Calculated properties

When a Ga atom (bonded to 4 O; 3.03 Å from the defect) at interstitial H (charge -1; as a hydroxyl; nearest metals Ga at 2.4 Å, In at 2.5 Å, In at 2.6 Å, In at 2.8 Å and Ga at 3.0 Å) in amorphous InGaZnO4 of low density (4.75 g/cm³) is calculated with r2SCAN (remark: such values missed their lab check; a learned potential made the glass; it may ionize in a larger cell; metals trap two of the electrons, and in HSE06 such forms are almost never as stable as charge +1; the sign means little, as η is near 1), the quadrupole coupling C_Q of ⁷¹Ga is -21.3 MHz and the field-gradient asymmetry η is 0.95.